ordered NiSi0.75Ge0.25 (#6)
functional: PBEsol
DOS within ~0.2 eV of EF: 0.299 states/eV per atom

Sc3YN (#221), cell parameters taken from Sc3InN
functional: PBE
DOS within ~0.2 eV of EF: 1.494 states/eV per atom
unscreened plasma energy averaged over polarisation directions: 4.288 eV
direction-averaged ρλ: 8.085 10⁻¹⁶ Ω m²